Q: What does r2SCAN+rVV10 give for AsTe (space group P-1, triclinic)?
A: The bulk-to-shear modulus ratio is 1.88, the vl is 2.40 km s⁻¹, the vt is 1.34 km s⁻¹, the average sound velocity is 1.49 km s⁻¹, the θD is 141 K and the minimum lattice thermal conductivity is 0.28 W m-1 K-1.

Q: What does DFT-r2SCAN give for La2ZrPd3Ge4 (space group P-4m2, tetragonal) (remark: metallic, and in good metals electrons carry most of the heat)?
A: The bulk-to-shear modulus ratio is 2.91, the vl is 4.47 km s⁻¹, the vt is 2.17 km s⁻¹, the average sound velocity is 2.44 km s⁻¹, the θD is 265 K and the minimum lattice thermal conductivity is 0.65 W m-1 K-1.

Task: estimate the DFT-r2SCAN result for HfRhAu (space group P4/nmm, tetragonal) (remark: metallic, and in good metals electrons carry most of the heat).
Answer: bulk-to-shear modulus ratio 3.80, vl 3.94 km s⁻¹, vt 1.74 km s⁻¹, average sound velocity 1.96 km s⁻¹, θD 226 K and minimum lattice thermal conductivity 0.62 W m-1 K-1

Task: estimate the DFT-r2SCAN result for Mg4NF5 (space group C2/m).
Answer: bulk-to-shear modulus ratio 1.99, vl 6.22 km s⁻¹, vt 3.41 km s⁻¹, average sound velocity 3.80 km s⁻¹, θD 506 K and minimum lattice thermal conductivity 1.4 W m-1 K-1

Task: estimate the DFT-r2SCAN result for NbFe2B (space group Cmcm, orthorhombic) (remark: metallic, and in good metals electrons carry most of the heat).
Answer: bulk-to-shear modulus ratio 1.51, vl 7.08 km s⁻¹, vt 4.20 km s⁻¹, average sound velocity 4.66 km s⁻¹, θD 619 K and minimum lattice thermal conductivity 1.7 W m-1 K-1

Task: estimate the DFT-r2SCAN result for Au2Si (space group Fm-3m, cubic) (remark: metallic, and in good metals electrons carry most of the heat).
Answer: bulk-to-shear modulus ratio 4.16, vl 3.66 km s⁻¹, vt 1.56 km s⁻¹, average sound velocity 1.76 km s⁻¹, θD 201 K and minimum lattice thermal conductivity 0.55 W m-1 K-1

Q: What does DFT-r2SCAN give for Ce8Re13B12 (space group R-3m, rhombohedral) (remark: metallic, and in good metals electrons carry most of the heat)?
A: The bulk-to-shear modulus ratio is 2.59, the vl is 5.12 km s⁻¹, the vt is 2.59 km s⁻¹, the average sound velocity is 2.90 km s⁻¹, the θD is 356 K and the minimum lattice thermal conductivity is 0.97 W m-1 K-1.

Task: estimate the DFT-r2SCAN result for ZnGa3 (space group Cmmm, orthorhombic) (remark: metallic, and in good metals electrons carry most of the heat).
Answer: bulk-to-shear modulus ratio 8.98, vl 3.29 km s⁻¹, vt 1.03 km s⁻¹, average sound velocity 1.17 km s⁻¹, θD 136 K and minimum lattice thermal conductivity 0.45 W m-1 K-1

Task: estimate the r2SCAN+rVV10 result for CsEu2I5 (space group P2_1/c, monoclinic).
Answer: bulk-to-shear modulus ratio 1.90, vl 2.53 km s⁻¹, vt 1.41 km s⁻¹, average sound velocity 1.57 km s⁻¹, θD 136 K and minimum lattice thermal conductivity 0.25 W m-1 K-1

Task: estimate the DFT-r2SCAN result for SrLaAu2 (space group Amm2) (remark: metallic, and in good metals electrons carry most of the heat).
Answer: bulk-to-shear modulus ratio 2.91, vl 2.98 km s⁻¹, vt 1.45 km s⁻¹, average sound velocity 1.62 km s⁻¹, θD 159 K and minimum lattice thermal conductivity 0.35 W m-1 K-1

Task: estimate the r2SCAN+U result for Pb2CrF7 (space group P2_1/c, monoclinic).
Answer: bulk-to-shear modulus ratio 3.28, vl 2.72 km s⁻¹, vt 1.27 km s⁻¹, average sound velocity 1.43 km s⁻¹, θD 174 K and minimum lattice thermal conductivity 0.49 W m-1 K-1

Q: What does DFT-r2SCAN give for V4Co5 (space group I4/mmm, tetragonal) (remark: metallic, and in good metals electrons carry most of the heat)?
A: The bulk-to-shear modulus ratio is 2.41, the vl is 6.10 km s⁻¹, the vt is 3.15 km s⁻¹, the average sound velocity is 3.53 km s⁻¹, the θD is 464 K and the minimum lattice thermal conductivity is 1.3 W m-1 K-1.

Task: estimate the DFT-r2SCAN result for La2NiPd3Ga2 (space group P3m1) (remark: metallic, and in good metals electrons carry most of the heat).
Answer: bulk-to-shear modulus ratio 2.87, vl 4.01 km s⁻¹, vt 1.96 km s⁻¹, average sound velocity 2.20 km s⁻¹, θD 241 K and minimum lattice thermal conductivity 0.60 W m-1 K-1

Task: estimate the DFT-r2SCAN result for La3AlGe3 (space group Imm2, orthorhombic) (remark: metallic, and in good metals electrons carry most of the heat).
Answer: bulk-to-shear modulus ratio 1.63, vl 4.52 km s⁻¹, vt 2.63 km s⁻¹, average sound velocity 2.91 km s⁻¹, θD 294 K and minimum lattice thermal conductivity 0.62 W m-1 K-1

Q: What does r2SCAN+rVV10 give for 1T'-MoTe2 (remark: metallic, and in good metals electrons carry most of the heat)?
A: The bulk-to-shear modulus ratio is 2.24, the vl is 2.91 km s⁻¹, the vt is 1.54 km s⁻¹, the average sound velocity is 1.72 km s⁻¹, the θD is 173 K and the minimum lattice thermal conductivity is 0.38 W m-1 K-1.

Task: estimate the DFT-r2SCAN result for Sc4RuZn3 (space group P4/mmm, tetragonal) (remark: metallic, and in good metals electrons carry most of the heat).
Answer: bulk-to-shear modulus ratio 1.75, vl 5.50 km s⁻¹, vt 3.13 km s⁻¹, average sound velocity 3.48 km s⁻¹, θD 396 K and minimum lattice thermal conductivity 0.95 W m-1 K-1

Task: estimate the DFT-r2SCAN result for MnAsS (space group Pmn21) (remark: metallic, and in good metals electrons carry most of the heat).
Answer: bulk-to-shear modulus ratio 1.74, vl 4.86 km s⁻¹, vt 2.77 km s⁻¹, average sound velocity 3.08 km s⁻¹, θD 345 K and minimum lattice thermal conductivity 0.82 W m-1 K-1

Task: estimate the DFT-r2SCAN result for Hf3AuN (space group Cmcm) (remark: metallic, and in good metals electrons carry most of the heat).
Answer: bulk-to-shear modulus ratio 1.97, vl 4.58 km s⁻¹, vt 2.52 km s⁻¹, average sound velocity 2.80 km s⁻¹, θD 326 K and minimum lattice thermal conductivity 0.81 W m-1 K-1

Task: estimate the DFT-r2SCAN result for Pd7Zn (space group I4/mmm) (remark: metallic, and in good metals electrons carry most of the heat).
Answer: bulk-to-shear modulus ratio 3.66, vl 4.62 km s⁻¹, vt 2.07 km s⁻¹, average sound velocity 2.33 km s⁻¹, θD 283 K and minimum lattice thermal conductivity 0.81 W m-1 K-1

Q: What does DFT-r2SCAN give for La2FeRuAs2O2 (space group P-4m2) (remark: metallic, and in good metals electrons carry most of the heat)?
A: The bulk-to-shear modulus ratio is 2.07, the vl is 4.70 km s⁻¹, the vt is 2.55 km s⁻¹, the average sound velocity is 2.84 km s⁻¹, the θD is 322 K and the minimum lattice thermal conductivity is 0.79 W m-1 K-1.

Task: estimate the r2SCAN+rVV10 result for PbBi2S4 (space group Pnma, orthorhombic).
Answer: bulk-to-shear modulus ratio 1.49, vl 2.98 km s⁻¹, vt 1.77 km s⁻¹, average sound velocity 1.96 km s⁻¹, θD 200 K and minimum lattice thermal conductivity 0.42 W m-1 K-1

Q: What does DFT-r2SCAN give for IrPd3Pt4 (space group I4/mmm, tetragonal) (remark: metallic, and in good metals electrons carry most of the heat)?
A: The bulk-to-shear modulus ratio is 3.25, the vl is 4.42 km s⁻¹, the vt is 2.07 km s⁻¹, the average sound velocity is 2.33 km s⁻¹, the θD is 281 K and the minimum lattice thermal conductivity is 0.78 W m-1 K-1.

Task: estimate the DFT-r2SCAN result for α-Cs2MoO4 (space group Pnma, orthorhombic).
Answer: bulk-to-shear modulus ratio 2.76, vl 2.73 km s⁻¹, vt 1.35 km s⁻¹, average sound velocity 1.51 km s⁻¹, θD 158 K and minimum lattice thermal conductivity 0.37 W m-1 K-1

Q: What does DFT-r2SCAN give for Ba3InSi (space group C2/m) (remark: metallic, and in good metals electrons carry most of the heat)?
A: The bulk-to-shear modulus ratio is 1.75, the vl is 2.56 km s⁻¹, the vt is 1.46 km s⁻¹, the average sound velocity is 1.62 km s⁻¹, the θD is 140 K and the minimum lattice thermal conductivity is 0.26 W m-1 K-1.